Simulation summary

Crystal, System, Method, Remark, Stable charge with the Fermi level at the VBM of monoclinic ZrO2 [e], Stable charge with the Fermi level at the CBM of monoclinic ZrO2 [e]
"near-interface V_O, monoclinic ZrO₂(001) on amorphous SiO₂", "depth 1.5 Å into m-ZrO₂ measured from interface 1, 3 Zr neighbours", HISS, one site in one model; shallow levels aren't counted; includes a wider rearrangement of the stack, 2, -1